Computed values

| crystal | symmetry | theory | G [GPa] | Young's modulus E [GPa] | measured |
|---|---|---|---|---|---|
| Sc4HfSiO20As4 | I41/a, no. 88 | DFT-r2SCAN | 83 | 215 | - |
| LaIrO5 | P-1 | DFT-r2SCAN | 31 | 81 | - |
| Hf4CaN6 | Cmcm, no. 63 | DFT-PBEsol | 114 | 287 | - |
| La3Ir2Zn | Pnma | DFT-r2SCAN | 12 | 34 | - |
| NpSrO4 | Cmmm, no. 65 | DFT-r2SCAN | 31 | 85 | - |
| In2Ni | I4/mcm, no. 140 | DFT-r2SCAN | 28 | 74 | - |
| Al3Ni4Co | Cmmm, no. 65 | DFT-r2SCAN | 92 | 235 | - |
| Ba3Sn2O7 | I4/mmm | r²SCAN+rVV10 | 70 | 178 | - |
| Tl2Nb4O11 | C2/c | r²SCAN+rVV10 | 37 | 92 | - |
| TiTh2La2N5 | Immm, no. 71 | DFT-PBEsol | 86 | 219 | - |
| Y3C2 | C2/m | DFT-r2SCAN | 53 | 129 | - |
| CuRbSe | Pnma, no. 62 | r²SCAN+rVV10 | 12 | 32 | - |
| W2B3 | P63/mmc, no. 194 | DFT-r2SCAN | 165 | 420 | - |
| lithium triniobate | P21/c, no. 14 | DFT-r2SCAN | 61 | 154 | - |
| VAl2O4 | P4122, no. 91 | DFT-r2SCAN | 109 | 280 | - |
| Na3Al2V3O12 | Ia-3d | DFT-r2SCAN | 65 | 163 | - |
| AlRu2Sc | Fm-3m, no. 225 | DFT-r2SCAN | 75 | 197 | - |
| Ru4Ti3ScLa8O24 | P-1, no. 2 | DFT-r2SCAN | 66 | 176 | - |
| N-melilite (Y2Si3O3N4) | - | DFT-PBEsol | 96 | 241 | - |
| V4Mn5Co | C2/m | DFT-r2SCAN | 89 | 211 | - |
| Ni21Mo2B6 | Fm-3m, no. 225 | DFT-r2SCAN | 103 | 274 | - |
| type-VIII clathrate tin | - | r²SCAN+rVV10 | 21 | 54 | Sn (I41/amd): shear modulus 20.8 GPa (polycrystal, rolled); Sn (β, I41/amd): Young's modulus 50 GPa (298 K) |
| Sc3Cs2O2N2 | P-3m1, no. 164 | r²SCAN+rVV10 | 11 | 27 | - |
| Pd6Ca2B | Fm-3m, no. 225 | DFT-r2SCAN | 48 | 129 | - |